DFT results

Calculations on a sheet of Bi2Sb2Se3Te3 (Cm) (2 layers) with PBE+D3 (remark: doubtful) yield an electron affinity of 4.90 eV.
Calculations on Mo2SeTe3 (Pmm2) with LDA yield a theoretical largest E_g near the Fermi energy of 0.605 eV and a theoretical HOMO-LUMO gap of 0.605 eV.
Calculations on Ge(B) in AlBP2 (R3m) (1/7 substitution) with PBEsol yield a unit-cell parameter a of 3.565 Å, a lattice constant c of 17.94 Å, an avg. dopant–NN distance (4 neighbors) of 2.422 Å and a relative change in volume per atom of 3.680 %.
Calculations on the (100) surface of RuIr5 (C2/m) (6.6 Å film) with LDA yield a work function Φ of 5.61 eV.
With LDA, we obtain for IrCuAl4 (I422) a DOS near E_F (about ±0.4 eV) of 0.408 states/eV per atom.
Calculations on LiZnSb (F-43m) with PBEsol+D3(BJ) yield an effective mass of electrons of 0.29 m0.
Calculations on V(Sn)⁰ (site 2 of 2) in Ag3Cu3Sn2 (Pmm2) (biaxial ε_∥ = -0.75%, (100) plane in the ordered lattice's basis, cell size 32 atoms) with LDA yield an average outward displacement of the defect's nearest neighbors of -0.080 Å and a maximum atomic displacement in the host lattice of 0.135 Å.
With PBE+D3(BJ), we obtain for a 2D form of Mg4H2O5 (P-3m1) (2 ML) (remark: doubtful) an electron affinity of 0.99 eV.
With GLLB-SC, we obtain for a 2D form of HfSn2S5Se (Cm) (2 ML) a theoretical smallest direct gap of 2.056 eV.
Calculations on Hf5ZrAlGaN2 (Cm) with r2SCAN yield a DOS near E_F (about ±0.4 eV) of 0.452 states/eV per atom.
With PBEsol, we obtain for the (010) surface of Na3Ag2Cl5 (Immm) (11.0 Å film) a surface energy γ of 0.17 J/m2.
Calculations on Ga(In)⁰ in InGaPAs (R3m) (pure-element reservoirs, 28-atom supercell) with PET-OMAD-S (machine-learned potential) yield a defect formation enthalpy ΔH_f of -0.33 eV.